## gaseous BMe2(OMe), name: methoxydimethylborane
G0W0@ωB97X-D3(BJ)//ωB97X-D3(BJ) results
remark: not checked against measurements
E_B of occupied level 12 (numbered from the HOMO, degenerate levels grouped): 22.0 eV
E_B of occupied level 13 (numbered from the HOMO, degenerate levels grouped): 22.7 eV
E_B of occupied level 14 (numbered from the HOMO, degenerate levels grouped): 23.1 eV
E_B of occupied level 15 (numbered from the HOMO, degenerate levels grouped): 31.7 eV

## parallel bilayer of CdI2 in AbC CaB stacking, sites lettered from the bottom, anions in capitals
optB86b-vdW results
remark: not checked against measurements; sensitive to the choice of valence shells
stacking energy relative to AbC AbC: 80.55 meV per unit cell
d_int (distance between the layers' facing atomic planes): 4.127 Å

## bare tetragonal SrTiO3(001), TiO2-ended, recoil ejection of O from the surface, kick along the outward normal to the O atom, which has 2 O-Sr and 2 O-Ti bonds to the surface and is outermost, 1.21 nm² cell at 0 K, one trajectory after a recoil of 10.23 eV
r2SCAN molecular dynamics results
O restoring force (t = 4.9 fs): 2.30 eV/Å
O restoring force (t = 10.1 fs): 4.30 eV/Å
O restoring force (t = 15.01 fs): 4.76 eV/Å
O restoring force (t = 22.09 fs): 2.54 eV/Å
O restoring force (t = 30.63 fs): 2.19 eV/Å
O restoring force (t = 41.09 fs): 1.60 eV/Å

## TaSi2 (P6222), C bound to the Si vacancy, C next to 5 Si and 5 Ta
DFT-r2SCAN results
net Bader charge of carbon: -1.21 e
C Bader volume: 12.4 Å^3

## baddeleyite (ZrO2), Zr vacancy, charge -4
r2SCAN + T-matrix results
remark: not checked against measurements; the defect's scattering is probably a little low; a charged defect's resonance can depend on the cell's size; the change in the bonds probably reaches beyond the atoms calculated; the host's anharmonic force constants fit less well than usual; a lower structure may have been missed; this charge state may not be the stable one
lowest phonon resonance frequency (sharp or broad resonance) in the scattering phase shifts: 2.6 THz

## H atom adsorbed on Mo(321) at a CH2CHCH2 precoverage of 2.7 nm⁻², 1.11 nm² cell
optB88-vdW//rev-vdW-DF2 results
remark: the same calculation in rev-vdW-DF2 missed its lab check on clean surfaces
reaction energy of formation from gaseous H2: -0.69 eV
change in adsorbate binding energy from the clean surface (positive = weakened, negative = strengthened): 0.07 eV

## gaseous Ru(NH2)(hfac)(CO)2⁺, doublet, cation of: amidodicarbonyl(hexafluoroacetylacetonato)ruthenium
ωB97X-D3(BJ) results
oxygen–ruthenium–oxygen angle: 89 deg

## amorphous InGaZnO4, metal with a share of the trapped electrons at an O vacancy holding one H (charge -1; with two electrons trapped on metals)
HSE06 on r2SCAN geometries results
remark: such values missed their lab check; a learned potential made the glass; some sites may ionize in a larger cell; some sites aren't minima in HSE06; some sites include a lasting rearrangement of the glass; most sites are probably less stable than at charge +1
gallium-71 quadrupolar coupling magnitude C_Q averaged across 36 sites where the atom is gallium: 22.0 MHz
magnitude of the weakest ⁷¹Ga NMR quadrupolar coupling C_Q among 36 such Ga sites: 11.7 MHz
absolute ⁷¹Ga C_Q (highest of 36 sites where that metal is Ga): 41.7 MHz
⁷¹Ga NMR C_Q magnitude spread (1σ, 36 sites where that atom is Ga): 7.2 MHz

## (001)-oriented Si0.75Ge0.25 (2×1 surface, H-capped apart from the active site), band of the antisymmetric Si-H stretch of SiH3 bonded to Si (4 modes per cell) at the reacting site after the step Si2H6(g) → SiH3* + SiH3* (at the two atoms of one dimer (bare Si and bare Si)), 2.4 nm² cell
r2SCAN+rVV10 results
remark: the product may have lower forms
intensity-weighted mean harmonic frequency: 2209 1/cm
band position with Morse anharmonic correction: 2132 1/cm
harmonic freq. (deuterated, H → D): 1596 1/cm

## diamond (C), substitutional Be adjacent to substitutional Be, charge +1, spin 1/2, about Cs symmetry, nucleus: C with 4 C at 1.54 to 1.56 Å, 2.46 Å from the atom with the most spin
DFT-HSE06 results
¹³C Fermi contact term a: 12.2 MHz
¹³C anisotropic hyperfine parameter b (A∥ = a + 2b): 3.75 MHz
∫(ρ↑ − ρ↓) dV over the atom's Voronoi cell: 0.025 electrons
s contribution to the site's PAW-sphere spin magnetisation: 0.002 electrons
PAW-sphere p spin population of the atom: 0.019 electrons

## bare GaSb(110), reaction NH2N(CH3)2(g) → NH2* + N(CH3)2* (dissociative adsorption; NH2 goes to the Sb atom and N(CH3)2 to the Ga atom) at two bonded surface atoms (bare Ga and bare Sb), 1.58 nm² cell
r2SCAN+rVV10 results
remark: this method missed its lab check on barriers; its electronic state is in doubt
energy barrier measured from the adsorbed state: 1.43 eV
apparent activation energy (TS relative to the separated reactants): 0.08 eV
reverse barrier: 1.59 eV

## an O dangling bond (backed by one Si) near the interface of amorphous SiO2 on monolayer MoS2, 0.5 Å into the amorphous SiO2 from interface 1
HSE06+D3(BJ) results
remark: one site in one model; includes a wider rearrangement of the stack; not converged with the cell's size; this method missed its lab check; includes rebonding
total mass-weighted displacement, +1/-1: 6.8 amu^½ Å

## the product complex of the gas-phase abstraction Ru(CH2CHCH2)2(cod) + OH → Ru(cyclo[CH2CH2CHCHCH2CHCHCH])(CH2CHCH2)2 + H2O, doublet; cod: 1,5-cyclooctadiene
PBE0-D3(BJ)//ωB97X-D3(BJ) results
remark: not checked against measurements
ΔH(298 K) relative to separated reactants: -126.5 kJ/mol

## MgZnSe2 (P-4m2), As replacing Mg, an ordered alloy
r2SCAN+rVV10 with HSE06 band edges results
zero-phonon line for hole capture in charge state 0: 1.95 eV
reorganization energy for hole capture by the q = 0 defect: 0.96 eV
⟨ħω⟩ (h⁺ capture, initial q = 0): 14 meV
lower-bound Huang-Rhys factor for capture of a hole by the defect with charge 0: 68.7
classical hole capture barrier from the configuration coordinate diagram (initial charge 0): 0.26 eV
PL band width W(300 K) for hole capture by the 0 state: 0.53 eV

## bare amorphous HfO2, recoil ejection of Hf from the surface, kick along the outward normal to the Hf atom, which has 5 Hf-O bonds to the surface and lies 1.85 Å below the highest atom, 1.19 nm² cell at 0 K
PBEsol on r2SCAN geometries results
remark: not checked against measurements; a learned potential made the glass
unrelaxed removal energy of neutral Hf (all atoms fixed): 23.52 eV

## Cu (Fm-3m), copper interstitial at the 60-degree dislocation with a 1/2⟨110⟩ Burgers vector, Burgers vector 1/2⟨110⟩, line along ⟨110⟩, glide plane (111), one defect per 7.6 Å of line
DFT-PBEsol results
remark: the same calculation in r2SCAN missed its lab check; may not be converged with the cell's size
binding energy to the dislocation (positive = attractive): 1.96 eV

## splitting of surface-bound Si2H6 into adsorbed SiH3SiH2 and one hydrogen adatom on the silicon-terminated (112) face of tetragonal MoSi2 precovered with 16.9 fluorine atoms per square nanometer, 1.24 nm² cell
harmonic transition-state theory on r2SCAN+rVV10//rev-vdW-DF2 results
remark: the same calculation in rev-vdW-DF2 missed its lab check on clean surfaces' barriers; the surface itself rearranges; the layer rearranges into a higher form than its reference, and a lower one may exist; the layer has a lower arrangement that the search missed; may include a further rebuilding of the surface
log10(k_rev/s⁻¹) at 300 °C, per site at unit coverages: 7.2

## amorphous indium gallium oxide with an atomic In:Ga ratio of 1:1, O atom (bonded to 1 In and 2 Ga; 3.51 Å from the defect) at an O vacancy (charge +2; the missing O was bonded to 2 In and 2 Ga; nearest metals Ga at 2.0 Å, Ga at 2.1 Å, In at 2.4 Å, In at 2.5 Å and Ga at 3.2 Å)
DFT-r2SCAN results
remark: not checked against measurements; a learned potential made the glass; without the cell's charged background, about 0.2 eV higher per unit of positive charge; with the core hole its sign may differ
initial-state O 1s core-level binding energy shift relative to the O average in the defect-free film: 0.10 eV
initial-state O 1s core-level binding energy shift relative to the same atom in the defect-free structure: 0.13 eV

## amorphous SiOₓ with x = 1.5 (modelled as Si44O66), reaction Si-Si + H2 → Si-H + H-Si of one molecule with one Si-Si bond, at one 2.36 Å bond picked for a low transition state, with the attacked Si bonded to 2 O and 2 Si, and the leaving Si to 2 O and 2 Si at angles of 97°, 115° and 117° to the bond, in the product
r2SCAN+rVV10 results
remark: the glass is a bond-switching model
net Bader charge of the silicon atom under attack: 2.12 e
partial charge (Bader) on the leaving Si: 2.13 e
Bader charge of the molecule's attacking hydrogen: -0.69 e
Bader charge on the transferred H atom: -0.68 e

## wurtzite AlN with Sr on 25% of the cation sites and Sn on 25% of the cation sites, stress-free, one quasi-random Al24Sr12Sn12N48 cell, uniform polarization reversal through the layered hexagonal structure
r2SCAN+rVV10 results
saddle-point volume per cation site: 26.58 Å^3
lattice parameter ratio c/a of the transition-state structure: 1.249
calculated band gap (at the transition state): 0.8 eV

## the second intermediate in the aqueous cleavage of the Si-Si bond of SiF3-Si(OH)3 (a cluster model of silicon) by HF, 3 further explicit waters, etchant at 1 mol/L, associative path; at this point: with the bond broken and a new group on the center
B3LYP-D4/C-PCM results
internuclear distance of the scissile Si–Si bond to the leaving group: 4.731 Å
Si–O bond distance (new bond): 1.659 Å
angle between the newly formed bond and the leaving-group bond: 50 deg

## Hf0.5Zr0.5O2 in the polar orthorhombic Pca2_1 structure with La replacing 3.12% and Gd replacing 3.12% of the cations, charge-balanced by vacancies on 1.56% of the O sites, stress-free, one quasi-random Hf15Zr15LaGdO63 cell, uniform polarization reversal through the tetragonal structure
r2SCAN+rVV10 results
remark: not checked against measurements
ΔE_sw (switching barrier): 56.1 meV per formula unit
energy of the switched state referenced to the as-built state, dopants staying on the same sites: 31.6 meV per formula unit
P_s = ΔP/2 along the c axis: 48.0 μC cm⁻²

## NiAl (Pm-3m), in shear on (110) along [1-10], other stresses relaxed
RPBE results
true shear stress τ at γ = 1.4%: 0.47 GPa
true shear stress τ at γ = 3.5%: 1.14 GPa
true shear stress τ at γ = 7%: 2.17 GPa
true shear stress τ at γ = 10.5%: 3.07 GPa
true shear stress τ at γ = 14%: 3.89 GPa
true shear stress τ at γ = 17.5%: 4.66 GPa

## H2O adsorbed on the Al/Ru termination of RuAl(110)
detailed balance with unit sticking on r2SCAN+rVV10//rev-vdW-DF2 results
remark: the same calculation in rev-vdW-DF2 missed its lab check on binding energies; the slab's lower magnetic state isn't used
log10 of the desorption rate constant in s⁻¹ at 200 °C: 8.5
log10 of the desorption rate constant in s⁻¹ at 300 °C: 9.5
log10 of the desorption rate constant in s⁻¹ at 400 °C: 10.2

## an adlayer of dmap on Ni/Si-terminated NiSi(010) (axes b < a < c), 1.73 nm² cell, dmap: 1-dimethylamino-2-propoxide
rev-vdW-DF2 results
Φ(θ = 2.3 nm⁻²): 2.88 eV
Bader net charge per adsorbed species (mean) at 2.3/nm²: -0.88 e
Φ(θ = 2.9 nm⁻²): 2.84 eV
Bader net charge per adsorbed species (mean) at 2.9/nm²: -0.86 e
Φ(θ = 3.5 nm⁻²): 3.22 eV
Bader net charge per adsorbed species (mean) at 3.5/nm²: -0.84 e

## Si3N4 on Si(001), N vacancy with added 2 F (charge 0; spin moment 1 μB; at the interface; nearest its centre are F at 1.2 Å, F at 1.2 Å and Si at 1.9 Å) in a stack
PBEsol on HSE06 geometries results
remark: atoms' shifts narrowly missed their lab check; one small model of the interface
Si 2p ΔBE due to the defect (initial state, single atom, r = 3.9 Å from the defect centre): 0.13 eV
Si 2p ΔBE due to the defect (initial state, single atom, r = 4.1 Å from the defect centre): 0.05 eV
N 1s ΔBE due to the defect (initial state, single atom, r = 4.6 Å from the defect centre): 0.07 eV
Si 2p ΔBE due to the defect (initial state, single atom, r = 4.8 Å from the defect centre): -0.03 eV

## amorphous SiO2 surface with OSiMe3 and OH densities of 2.1 and 2.1 nm⁻², respectively, Hf atom (in C4H13HfO4; bonded to 4 O, and to 2 O of the surface) of reacted Hf(OMe)4 (turned into C4H13HfO4 (with H from the slab, on O)), coverage 0.69 per nm²
PBEsol ΔSCF on r2SCAN+rVV10 geometries results
remark: not checked against measurements; one small patch, and a learned potential made the glass; the surface is metastable, as it has a lower form; other products may be lower; less sure for a transition metal in a compound
core-level Hf 4f7/2 binding-energy shift relative to Hf bonded to 4 O in gaseous Hf(OMe)4: -0.78 eV

## beta-Ga2O3, C replacing O adjacent to interstitial H, on the O site with 3 Ga neighbours at a mean 1.91 Å, net spin 1 μB at charge 0 and 0 μB at charge -1
HISS results
remark: one charge is never the lowest (negative U); the host also self-traps holes; such barriers missed their lab check, and real ones can be far lower
activation barrier for capture of a hole at charge -1, Marcus model: 0.68 eV

## β-Si3N4(0001) with 6.0 OH and 6.0 NH per nm², etch step (*N)2Si(OH)2 + H2O(g) → (*N)Si(OH)3 + *NH (H2O breaking the Si-N back bond; once the site has reacted with 1 H2O; the site also has a dative bond to *NH2), 1.50 nm² cell
HSE06-D3(BJ)//r2SCAN+rVV10 results
remark: one edge is a state of the slab's back; the surface is metastable, as it has a lower form
calculated energy gap E_g of the thin slab with its surface states prior to the reaction: 5.02 eV
HOMO level of the slab before the etch step (E_vac = 0): -7.06 eV
slab conduction band minimum (CBM) including surface states, relative to vacuum, before reaction: -2.04 eV
calculated gap between the highest occupied and lowest unoccupied levels of the thin slab at the TS, including surface states: 4.99 eV

## RhAl (Pm-3m), in tension along [111], other stresses relaxed
RPBE results
remark: past the first instability in r2SCAN
true stress at 17.5% elongation: 18.4 GPa
true stress at 20% elongation: 18.7 GPa
true stress at 22.5% elongation: 18.8 GPa
true stress at 25% elongation: 18.8 GPa
true stress at 27.5% elongation: 18.7 GPa
true stress at 30% elongation: 18.3 GPa

## near-interfacial V_O defect with one F atom added, a-Al2O3 on a-SiO2, 1.7 Å into the amorphous SiO2 from interface 1
DFT-r2SCAN results
remark: one site in one model; a metastable level in HSE06; includes a wider rearrangement of the stack; the same calculation in HSE06 missed its lab check
thermodynamic transition level ε(0/-1) relative to the valence band maximum of amorphous Al2O3: 2.52 eV

## amorphous oxide with a metal composition of In:Ga:Zn = 2:1:3, O atom (bonded to 3 In and 1 Zn; 2.26 Å from the defect) at an O vacancy (charge +2; the missing O was bonded to 1 In, 1 Ga and 2 Zn; nearest metals Zn at 2.2 Å, Ga at 2.3 Å, Zn at 2.4 Å, In at 2.6 Å and Zn at 3.4 Å)
DFT-r2SCAN results
remark: such values missed their lab check; a learned potential made the glass
¹⁷O quadrupole coupling constant (C_Q): 2.61 MHz
electric field gradient asymmetry parameter: 0.55